Calculated properties

In8As3Sb5 in Cm; DFT-r2SCAN; average distance from As to its 4 nearest neighbors 2.693 Å